gas-phase reaction RhCl2Br⁻ → RhCl2 + Br⁻ | ωB97M-V//ωB97X-D3(BJ) (remark: not checked against measurements; a ground state's spin is unsure) | dissociation energy D_0: 2.41 eV
gas-phase dissociation nBuNH2⁺ → NH2CH2CH2 + C2H5⁺, parent molecule: butylamine | ωB97M-V//ωB97X-D3(BJ) (remark: not checked against measurements) | dissociation energy D_0: 3.17 eV
gas-phase dissociation BuPO3H2⁺ (rearranged) → CH3CH2CH2CH2P(O)OH⁺ + OH, parent molecule: butylphosphonic acid | ωB97M-V//ωB97X-D3(BJ) (remark: not checked against measurements) | dissociation energy D_0: 3.60 eV
the gas-phase dissociation n-Si4H10⁺ → Si2H5⁺ + Si2H5, parent molecule: tetrasilane | ωB97M-V//ωB97X-D3(BJ) (remark: not checked against measurements) | dissociation energy D_0: 1.94 eV